r2SCAN gives Rb2USi4O12 [P-1] a number of electrons in occupied 4p states per Rb atom of 6.0, a mean energy of the filled rubidium 4p states measured from the valence band edge of -8.67 eV, a number of electrons in occupied 6d states per U atom of 1.7, a mean energy of the filled uranium 6d states measured from the valence band edge of -2.93 eV, a number of electrons in occupied 5f states per U atom of 2.6 and a mean energy of the filled uranium 5f states measured from the valence band edge of -1.40 eV.

r2SCAN gives SmDyCF2 [P3m1] a hole effective mass in the ab plane of 1.8 m_e and a c-axis hole effective mass of 12 m_e.

r²SCAN+U gives KCrF3 [I4/mcm] a calculated density of 3.35 g/cm^3.

r2SCAN gives Sc8Fe2Ag [Imm2] a maximum local spin magnetic moment μ_spin within a sphere of 2.36 μ_B, a mean spin splitting ⟨ΔE_s⟩ of the filled bands (topmost 1 eV) of 0.023 eV, a splitting between spin-up and spin-down bands averaged over the bottom 1 eV of empty states of 0.026 eV, a maximal spin polarization P of the charge current of 18 % and an altermagnetic stabilisation energy, min E_other − min E_AM of -11 meV per magnetic atom.

r²SCAN+rVV10 shifted to the HSE06 gap predicts that C10H12CdN10O4S2 [P21/c] has a direct absorption edge (α = 1 μm⁻¹) of 5.04 eV, a calculated onset energy in excess of the band gap E_g of 0.02 eV, a direct absorption edge (α = 10 μm⁻¹) of 5.76 eV, an α_dir(589 nm) of 0.00 per μm and an ideal solar cell efficiency η (thickness L = 0.5 μm, direct absorption) of 0.0 %.

r2SCAN gives ZrRuPtIn [F-43m] a position of the reflectivity dip of 520 nm and a reflectivity at the dip of 46 %.

r2SCAN predicts that Cu8AuSe6 [R-3] has an imaginary part of the interband dielectric function at 0.5 eV of 32, an imaginary part of the interband dielectric function at 0.75 eV of 13, an imaginary part of the interband dielectric function at 1 eV of 7.0, an imaginary part of the interband dielectric function at 1.25 eV of 7.5, an imaginary part of the interband dielectric function at 1.5 eV of 6.1 and an imaginary part of the interband dielectric function at 2 eV of 8.1.

r2SCAN predicts that MnPt8Cu2 [C2/m] has a ⟨V_Bader⟩(Mn) of 9.4 Å^3, a ⟨V_Bader⟩(Pt) of 16.3 Å^3 and a ⟨V_Bader⟩(Cu) of 10.3 Å^3.

r2SCAN gives Sr2Ir3PdAs4 [P-4m2] an unscreened Drude plasma frequency ħω_p of 3.85 eV, a lowest of the three principal unscreened plasma energies of 2.13 eV, a lowest plasmon energy of 16.89 eV, a −ε_1/ε_2 at 633 nm of 0.53, a solar-weighted absorptance of an optically thick sample of 43 % and a visible light transmittance of a 10 nm film of 46 %.

r²SCAN+U gives CoSb3(PO4)6 [P1] a magnetic moment per atom of 0.12 Bohr magnetons per atom.

r2SCAN predicts that CaLa2Si2 [P4/mbm] has an average Bader charge of Ca of 1.24 e, an average Bader charge of La of 1.17 e and an average Bader charge of Si of -1.63 e.

r2SCAN gives TiTa3Nb3 [P21/m] an average Bader charge of Ti of 0.99 e, an average Bader charge of Ta of -0.21 e and an average Bader charge of Nb of -0.12 e.

r²SCAN+rVV10 gives BiSbAs [Cm] an average Bader charge of Bi of 0.53 e, an average Bader charge of Sb of 0.03 e and an average Bader charge of As of -0.55 e.

r²SCAN+rVV10 gives GaSn2Bi [R3m] a position of the reflectivity dip of 550 nm and a reflectivity at the dip of 70 %.

r2SCAN gives Sc5Ir4Sn [P4/mmm] a number of electrons in occupied 3d states per Sc atom of 1.9, a band center ε_3d − E_F of occupied Sc states of -2.80 eV, a number of electrons in occupied 5d states per Ir atom of 8.1, a band center ε_5d − E_F of occupied Ir states of -3.06 eV, a number of electrons in occupied 5s states per Sn atom of 1.5 and a band center ε_5s − E_F of occupied Sn states of -7.68 eV.

r2SCAN gives NaSnBrF2 [P21/m] an electron effective mass of 0.80 m_e.

r2SCAN predicts that Ca3Rh7Ga2 [R-3m] has a CIELAB lightness L* of 84, a CIELAB a* (+ red, − green) of 0.00, a b* coordinate in CIELAB colour space of 3 and a colour coordinate C* (CIELAB) of 3.

r2SCAN predicts that MgPd6Pt [Fm-3m] has a V/N of 15.0 Å3/atom.

r2SCAN predicts that Li3Tb2TmSe6 [C2/m] has a V/N of 23.0 Å3/atom.

r2SCAN predicts that TiNiGe2 [P4/nmm] has an imaginary part of the interband dielectric function at 0.5 eV of 68, an imaginary part of the interband dielectric function at 0.75 eV of 42, an imaginary part of the interband dielectric function at 1 eV of 38, an imaginary part of the interband dielectric function at 1.25 eV of 33, an imaginary part of the interband dielectric function at 1.5 eV of 29 and an imaginary part of the interband dielectric function at 2 eV of 23.

r2SCAN gives Sc3ZrTi2N6 [C2/m] a number of electrons in occupied 2p states per N atom of 4.2 and a band center ε_2p − E_F of occupied N states of -4.68 eV.

r²SCAN+rVV10 gives C7H5ClO2Os [P21/c] a V/N of 12.2 Å3/atom.

r2SCAN predicts that LiCe2GaS5 [Cmc21] has a ⟨V_Bader⟩(Li) of 3.6 Å^3, a ⟨V_Bader⟩(Ce) of 19.8 Å^3, a ⟨V_Bader⟩(Ga) of 11.9 Å^3 and a ⟨V_Bader⟩(S) of 26.9 Å^3.

r2SCAN predicts that MgPd4Sb [Cmmm] has a D(E_F) with spin-orbit interaction of 0.32 per eV per atom.